Calculated properties

rhombohedral AlF3, temperature: 300 by PBEsol => lattice thermal conductivity in its best direction at 300 K by the Boltzmann equation in PBEsol 19.73 W/(m K), mean lattice thermal conductivity with one isotope of each element at 300 K by the Boltzmann equation in PBEsol 16.74 W/(m K), share of the heat-carrying phonons' scattering that is by four-phonon collisions at 300 K by the Boltzmann equation in PBEsol 8.2 %, free path beyond which half of the heat is carried at 300 K by the Boltzmann equation in PBEsol 9.5 nm, lattice thermal conductivity along a at 300 K by the Boltzmann equation in PBEsol 15.24 W/(m K), lattice thermal conductivity along b at 300 K by the Boltzmann equation in PBEsol 15.24 W/(m K) [measured: AlF3 (phase not stated): thermal conductivity 0.31 W/(m K) (cross-plane, 0.194-0.544 um film on sapphire)]
chalcopyrite BeGeP2, temperature: 300 by PBEsol => lattice thermal conductivity in its best direction at 300 K by the Boltzmann equation in PBEsol 58.09 W/(m K), mean lattice thermal conductivity with one isotope of each element at 300 K by the Boltzmann equation in PBEsol 67.91 W/(m K), share of the heat-carrying phonons' scattering that is by four-phonon collisions at 300 K by the Boltzmann equation in PBEsol 6.0 %, free path beyond which half of the heat is carried at 300 K by the Boltzmann equation in PBEsol 471.5 nm, lattice thermal conductivity along a at 300 K by the Boltzmann equation in PBEsol 57.15 W/(m K), lattice thermal conductivity along b at 300 K by the Boltzmann equation in PBEsol 57.15 W/(m K)